Calculated properties

## rhombohedral Br3 Cl1 Li1 Na3 [#160]
PET-OMat-S (machine-learned potential) results
bulk modulus K: 16 GPa

## trigonal Ge2 Sc2 Te5 [#164], neutral Te self-interstitial (Te_i), vs. pure elements, 36 atoms/cell
r2SCAN meta-GGA results
remark: doubtful: it includes the strain energy of another functional's geometry
formation energy E_f: 2.2 eV

## monoclinic Al3 In1 Mg1 O8 Zn1 [#8]
DFT (PBEsol) results
calculated band gap: 2.5 eV

## tsumoite (bismuth monotelluride), Sn dopant on a Bi site (Sn_Bi) (site 1 of 3), 1/18 substitution
PBE+D3(BJ) results
unit-cell parameter a: 4.391 Å
cell length c: 24.04 Å
average distance from the dopant site to its 6 nearest neighbors: 3.134 Å
per-atom volume change ΔV/V0: -0.326 %

## monoclinic Nb1 O5 Ta1 [#11], neutral Ta vacancy (V_Ta), 28 atoms/cell
r2SCAN meta-GGA results
M_tot per cell: 5 μB
largest local spin magnetic moment μ_spin: 0.934 μB

## (10-10)-oriented wurtzite cadmium telluride surface [#186], 15.9 Å thick film
DFT (PBE) results
EA: 4.0 eV
observed: CdTe (F-43m): electron affinity 4.28 eV (p-type)

## (100)-oriented orthorhombic B3 N1 P2 surface [#44], 7.5 Å thick film
DFT (PBEsol) results
EA: 4.8 eV

## TaNbC2 [P4/mmm], (110) surface, 6.7 Å film
WC results
work function Φ: 3.5 eV

## (11-20)-oriented trigonal S3 Te1 Zn4 surface [#156], 5.9 Å thick film
DFT (PBEsol) results
ionization potential: 5.7 eV

## (100)-oriented orthorhombic Al2 As1 B1 P2 surface [#44], 7.3 Å thick film
r2SCAN meta-GGA results
average nearest-neighbour interatomic distance: 2.105 Å
height difference between the highest and lowest nuclei in the film: 5.860 Å
shortest interatomic distance: 1.919 Å

## orthorhombic Al1 In1 O4 Zn1 [#74]
r2SCAN meta-GGA results
unit-cell parameter a: 5.903 Å
lattice constant b: 6.121 Å
cell length c: 8.571 Å

## boehmite (HAlO2) [#36], neutral H vacancy (V_H), 32-atom supercell at +0.8% (010) epitaxial strain
PBE+D3(BJ) results
M_tot per cell: 1 μB
largest local spin magnetic moment μ_spin: 0.509 μB

## Li2AuCd [Fm-3m]
AM05 results
mean density of states in a window of roughly ±0.4 eV centred on EF: 0.288 states/eV per atom

## (110)-oriented tetragonal Ru2 Ta1 Ti1 surface [#123], 6.5 Å thick film
DFT-LDA results
work function Φ: 4.9 eV

## tetragonal N2 Nb1 Ti1 [#123]
revPBE results
calculated band gap: 0.0 eV

## monoclinic Al1 As4 Ga4 P1 [#8]
HSE06@PBE results
calculated largest energy gap near the Fermi level: 1.279 eV
calculated highest occupied to lowest unoccupied eigenvalue gap: 1.279 eV